Calculated properties

Task: estimate the DFT-PBEsol result for LaCuO3 (R-3c).
Answer: density of states within about 0.2 eV of the Fermi level 0.269 states/eV per atom

Q: What does DFT-PBEsol give for the (110) surface plane of PbSn$_4$Te$_5$ (I4/mmm) (film thickness 6.4 Å) (remark: doubtful: it includes the strain energy of another functional's geometry)?
A: The surface energy is 0.2 J/m².

Q: What does DFT-r2SCAN give for an antimony substitutional on tin in a sheet of HfSnS$_2$Se$_2$ (25% Sb substitution)?
A: The density of states within about 0.4 eV of the Fermi level is 0.106 states/eV per atom.

Task: estimate the PET-OMAD-S (machine-learned potential) result for BaSnGe$_2$ (Cmcm).
Answer: bulk modulus 36 GPa